When LaLuO3 in Pnma (+2% uniaxial strain along [001]) is calculated with DFT-PBEsol, the longest Lu–neighbour distance in the first coordination sphere is 2.217 angstrom.